Calculated properties

compound	symmetry	case	functional	remark	maximum host-atom displacement [Å]
BiZnCoLa$_{2}$	#123	neutral $\mathrm{H_{i}}$, 30-atom cell	PBEsol	-	0.218
RbScIn2Cl6	R3	neutral Cl interstitial, 30-atom cell	PBEsol	-	2.366
Ga2NAs	Cm	neutral Ga vacancy (next to 2 N), 32-atom cell	r2SCAN	-	0.531
AgAu$_{2}$Pd$_{4}$	#1	neutral $\mathrm{H_{i}}$, 28-atom cell	r2SCAN	-	0.083
AgKFr$_{2}$F$_{6}$	#225	neutral $\mathrm{V_{F}}$, 30-atom cell	r2SCAN	-	0.278
Pt$_{3}$CaB	#6	neutral $\mathrm{B_{Pt}}$ (12-fold site), 30-atom cell	r2SCAN	-	1.404
Bi$_{2}$SnLa	#123	neutral $\mathrm{He_{i}}$, 32-atom cell	r2SCAN	-	0.320
ordered SnSe$_{0.25}$Te$_{0.75}$	#13	neutral $\mathrm{Sn_{Se}}$, 32-atom cell	r2SCAN	doubtful: the cells may differ in a second way, such as a distortion that only some of them made, so their differences needn't come from the stated change	0.183
ZrHfSSe$_{3}$	#164	neutral $\mathrm{S_{i}}$, 48-atom cell	r2SCAN+D3(BJ)	-	1.060
β-Hg	I4/mmm	neutral C interstitial, 32-atom cell	PBEsol	-	0.445
Y$_{6}$SbTe$_{3}$S$_{2}$	#12	neutral $\mathrm{Y_{i}}$, 36-atom cell	r2SCAN	-	1.343
TlSe-type In$_{0.5}$Ga$_{0.5}$Se	#140	neutral $\mathrm{V_{In}}$, 32-atom cell	r2SCAN	doubtful: a reported test of magnetic order or of stability may not show what is said of it	1.770
Mn$_{6}$CN$_{2}$	#162	neutral $\mathrm{N_{i}}$, 27-atom cell	r2SCAN	-	0.232
CrHf$_{2}$Si$_{2}$	#127	neutral $\mathrm{O_{i}}$, 30-atom cell	PBEsol	-	0.088
SrAg2SiSSe3	P1	neutral Se vacancy (site 1 of 3), 32-atom cell	HSE06	-	1.558
AlGa$_{2}$InSb$_{4}$	#111	neutral $\mathrm{Al_{i}}$, 32-atom cell	r2SCAN	-	2.711